Crystal  Case  Theory  Remark  Result
H-terminated Ge(100)-(2×1) (one H per dimer atom)  etch step (*Ge)2(*GeH)Ge• + SF4(g) → (*Ge)2(*GeH)GeF + SF3(g) (the dangling bond taking F from SF4), in-plane cell area of 1.28 nm²  HSE06-D3(BJ)//r2SCAN+rVV10  this method missed its lab check on barriers; semilocal DFT tends to lower or remove radicals' barriers  forward barrier from the adsorbed state 0.61 eV; E$_{TS}$ (relative to separated reactants) 0.23 eV; overall reaction barrier, taken as the greatest climb from any state to a later one on the energy profile including desorption 0.61 eV
(111) surface of CaF$_{2}$  ligand transfer F* + TiCl4 → Cl* + TiFCl3, which hands Cl to a top Ca atom (originally bonded to 7 F), cell area 1.52 nm²  rev-vdW-DF2//r2SCAN+rVV10  r2SCAN+rVV10 missed its lab check on barriers; a higher saddle may lie on the way  activation energy E$_{a}$, referenced to the adsorbed state 0.75 eV; E$_{TS}$ relative to the separated reactants -0.09 eV; reverse barrier from the adsorbed products 1.04 eV
β-Si3N4(0001) with 6.0 F and 6.0 NH per nm²  ligand transfer F* + SOCl2 → Cl* + SOFCl, which hands Cl to a top Si atom (originally bonded to 3 N and 1 F), 1.50 nm² cell  rev-vdW-DF2//r2SCAN+rVV10  r2SCAN+rVV10 missed its lab check on barriers; a lower path may exist  activation energy E$_{a}$, referenced to the adsorbed state 2.61 eV; E$_{TS}$ relative to the separated reactants 2.23 eV; reverse barrier from the adsorbed products 1.85 eV; effective barrier including desorption, defined as the largest rise from any state to a later state 2.61 eV
H-terminated Si$_{0.5}$Ge$_{0.5}$(100)-(2×1) with one H per dimer atom  reaction Si-H* + Si2Cl6 → Si-Si(SiCl3)Cl2* + HCl (ligand exchange on a hydrogen-ended surface; SiCl3 = trichlorosilyl), surface supercell of 1.22 nm²  ωB97M-V//r2SCAN+rVV10  not checked against measurements; one random arrangement of the alloy  E$_{a}$ (relative to the adsorbed state) 2.05 eV; TS energy vs. separated reactants 1.40 eV; reverse barrier from the adsorbed products 1.23 eV; energetic span of the reaction path, desorption included (largest rise from any state to a later one) 2.05 eV
α-cristobalite SiO2(101) with 4.9 single silanols per nm²  etch step (*O)3SiF + H2O(g) → (*O)2SiF(OH) + *OH (H2O breaking the Si-O back bond; biaxially strained by +2%), 1.70 nm² cell  HSE06-D3(BJ)//r2SCAN+rVV10 with a ωB97M-V cluster correction  r2SCAN+rVV10 missed its lab check on barriers; a higher saddle may lie on the way  forward barrier from the adsorbed state 1.76 eV; E$_{TS}$ (relative to separated reactants) 1.09 eV; reverse activation barrier 0.77 eV
H-terminated Si(100)-(2×1) (one H per dimer atom)  etch step (*O)(*Si)(*SiH)SiH + HCl(g) → (*O)(*SiH)SiHCl + *SiH (HCl breaking the Si-Si back bond; O inserted in one of its back bonds), in-plane cell area of 1.18 nm²  RPBE//r2SCAN+rVV10  r2SCAN+rVV10 missed its lab check on barriers  forward barrier from the adsorbed state 1.67 eV
clean GaN(000$\bar{1}$)-(2×2) surface with Ga adatoms  reaction Zn(C2H5)2(g) → ZnC2H5* + C2H5* (dissociative adsorption; ZnC2H5 goes to the N rest atom and C2H5 to the Ga adatom) at an adatom and the nearest rest atom (bare Ga and bare N), surface supercell of 1.05 nm²  r2SCAN+rVV10  this method missed its lab check on barriers; no saddle was found  activation barrier from the start of the path 0.00 eV
α-Al$_{2}$O$_{3}$(0001) bearing 15.3 bridging OH per nm² (hydroxylated)  reaction O-H* + SiHMe3 → O-SiMe3* + H2 (first ligand exchange), simulation cell of area 1.37 nm²  HSE06-D3(BJ)//r2SCAN+rVV10  r2SCAN+rVV10 missed its lab check on barriers  forward barrier from the adsorbed state 1.75 eV; energy of the transition state with respect to the infinitely separated reactants 1.17 eV; reverse barrier from the adsorbed products 0.82 eV; overall barrier for reaction and desorption, taken as the largest uphill energy difference from any earlier to any later state 1.75 eV
bare AlN(10$\bar{1}$0)  reaction B(C2H5)3(g) → B(C2H5)2* + C2H5* (dissociative adsorption; B(C2H5)2 goes to the N atom and C2H5 to the Al atom) at two bonded surface atoms (bare Al and bare N), simulation cell of area 1.23 nm²  r2SCAN+rVV10  this method missed its lab check on barriers  forward barrier from the adsorbed state 0.00 eV; energy of the transition state with respect to the infinitely separated reactants -2.09 eV; activation energy of the backward reaction 0.38 eV
α-AlF$_{3}$(01$\bar{1}$2) with one extra AlF$_{3}$ formula unit  ligand transfer F* + Si(CH3)3(NMe2) → NMe2* + SiF(CH3)3, which hands NMe2 to the added Al atom (originally bonded to 5 F), cell area 1.92 nm²  rev-vdW-DF2//r2SCAN+rVV10  r2SCAN+rVV10 missed its lab check on barriers  activation energy E$_{a}$, referenced to the adsorbed state 1.44 eV; E$_{TS}$ relative to the separated reactants 0.04 eV; reverse barrier (from the adsorbed state) 0.87 eV